Q: What does PBEsol give for hexagonal niobium diboride (NbB2) (No. 194) (remark: without LO-TO splitting)?
A: The maximum zone-center phonon frequency (no LO-TO splitting) is 878 1/cm.